DFT results

## MnPd2Ga [I4/mmm, #139], (100) face, 7.9 Å thick
DFT-r2SCAN results
net magnetic moment: 1.17 μB/atom

## Fe7Si [I4/mmm, #139], (100) face, 9.8 Å thick
DFT-PBEsol results
mean distance to the nearest neighbour: 2.378 Å
distance between the film's outermost nuclei: 7.950 Å
shortest distance between two atoms: 2.334 Å

## Hf3Co2NiSi3 [P3m1, #156], (11-20) face, 7.9 Å thick
r2SCAN+rVV10 results
density of states within about 0.2 eV of the Fermi level: 0.530 states/eV per atom

## ordered Mg0.75Hg0.25Se [Pmn21, #31], Au_Hg, 1-in-4 replacement
DFT-HSE06 results
substitution energy: 1.82 eV

## TiNb3 [Fm-3m, #225], (110) face, 18.4 Å thick
MACE-MPA-0 (machine-learned potential) results
surface energy: 1.89 J/m2

## Ti2RuFe2IrZnGa [I212121, #24]
DFT (LDA) results
net magnetic moment: 0.19 μB/atom

## Ba4Sr3Ca2 [C2/m], (010) surface, 10.0 Å film
DFT-PBEsol results
work function: 2.56 eV

## La2Sc, (110) slab, ≈10-Å-thick layer
DFT-PBEsol results
density of states within about 0.2 eV of the Fermi level: 1.804 states/eV per atom

## WMo2VS8 [P3m1], Br substituting for S (site 4 of 8), 1 in 24
r2SCAN+D3(BJ)-ATM results
density of states within about 0.4 eV of the Fermi level: 0.122 states/eV per atom
spin polarisation near the Fermi level: -57.42 %
net spin moment of the cell: 1.792 μB
largest spin moment on one atom: 0.591 μB

## Ir4Bi3AsS4 [R3]
DFT-HSE06 results
elastic Debye temperature: 348.6 K

## Zr2Sn3S5Se5 [Cm, #8], freestanding sheet, 2-layer slab
rVV10 results
cleavage energy: 0.38 J/m2

## Ti4CuBi2 [I4/mcm], (100) surface, 10.5 Å film
DFT-HSE06 results
work function: 4.24 eV

## Ba6IrPtAu2 [R3, #146], Hg_Au (site 2 of 2), dopant: Hg, 12.5%
DFT-HSE06 results
density of states within about 0.4 eV of the Fermi level: 0.568 states/eV per atom

## tantalum carbide (TaC) [P63/mmc, #194], Zr_Ta, 1-in-18 replacement
DFT-r2SCAN results
substitution energy: -0.26 eV

## niobium gallium carbide MAX phase [P63/mmc, #194]
DFT-HSE06 results
density of states within about 0.4 eV of the Fermi level: 0.322 states/eV per atom

## KH4F5 [C2/c], Tl substituting for K, 1 in 4
DFT-HSE06 results
theoretical widest gap near the Fermi level: 7.507 eV
theoretical gap between filled and empty levels: 7.507 eV

## ruthenium(III) iodide (RuI3), Co_Ru in a sheet, 1-in-8 replacement
DFT-PBEsol results
remark: doubtful: the moment doesn't fit the electron count, so bands are partly filled on this k-mesh
net spin moment of the cell: 3.568 μB
largest spin moment on one atom: 0.576 μB

## Fe3Pt2Pd2Ni3 [P4mm, #99]
EAM (force field) results
remark: doubtful: it relaxed to a cell whose proportions differ from the given one's by over 8%
elastic constant C44: 97.35 GPa
Poisson's ratio (Hill average): 0.373

## CoC4N2H4Cl2 [Cmmm, #65], freestanding sheet, 1 ML
PBEsol+SOC results
largest spin moment on one atom: 2.487 μB

## Sc2Ni4GaGe3 [P-4m2], Zn substituting for Ga, 1 in 4
GAM results
remark: doubtful: it includes the strain energy of another functional's geometry
substitution energy: 0.76 eV

## copper germanium telluride (Cu2GeTe3) [Imm2, #44], Cd_Cu, dopant: Cd, 25%
r2SCAN+D3(BJ)-ATM+SOC results
density of states within about 0.4 eV of the Fermi level: 0.187 states/eV per atom

## Ti3ZnCN [P-3m1, #164], B_i (q = 0), 48-atom supercell, referenced to the pure elements
PET-OMAD-S (machine-learned potential) results
formation energy: -0.44 eV

## CaMgSc4O8 [R3m, #160], V_O (q = 0) (next to 1 Ca, 1 Mg and 2 Sc), 28-atom supercell, referenced to the pure elements
r2SCAN+D3(BJ) results
formation energy: 7.09 eV

## MgTl2SnTe4 [I-42m, #121]
WC results
theoretical widest gap near the Fermi level: 0.599 eV
theoretical gap between filled and empty levels: 0.599 eV

## SrAl2Se2Te2 [Cccm, #66]
DFT-r2SCAN results
theoretical widest gap near the Fermi level: 2.554 eV
theoretical gap between filled and empty levels: 2.554 eV

## HfSn3S5Se3 [Pm], neutral S vacancy (site 2 of 5), 36-atom cell
r2SCAN+D3(BJ) results
mean outward shift of the defect site's first shell of neighbours: 0.358 Å
largest shift of a host atom: 0.452 Å

## WPt3Cu2 [P4/mmm, #123], (101) face, 10.7 Å thick
DFT (LDA) results
work function: 5.08 eV

## chalcopyrite CuBSe2 [I-42d, #122], Pd_Cu, dopant: Pd, 10%
DFT-r2SCAN results
lattice constant a: 5.325 Å
lattice constant c: 9.601 Å
mean distance from the doped site to its 4 nearest neighbours: 2.461 Å
change in volume per atom: 0.700 %

## Sc2Pd3Sn2 [R3m, #160]
DFT-r2SCAN results
lattice constant a: 4.567 Å
lattice constant c: 22.30 Å

## LaZrNi2Ge2 [P-3m1, #164], V_Ge (q = 0), supercell of 24 atoms
DFT-HSE06 results
density of states within about 0.4 eV of the Fermi level: 0.415 states/eV per atom

## ordered Sn0.2Ge0.4Si0.4 [C2/m, #12], (110) face, 8.0 Å film with H-terminated surfaces
HSE03 results
electron affinity: 3.12 eV

## Ni2AuSn2Sb2 [R-3m]
DFT (LDA) results
density of states within about 0.2 eV of the Fermi level: 0.495 states/eV per atom